DFT results

formula  symmetry  method  remark  energy relative to the composition-weighted average of Ba3RuSb2O6 and Sr3RuSb2O6 in their P-3m1 forms [meV atom⁻¹]
trigonal RuSr2BaSb2O6  #156  OFR2  doubtful: it includes the strain energy of another functional's geometry  1.537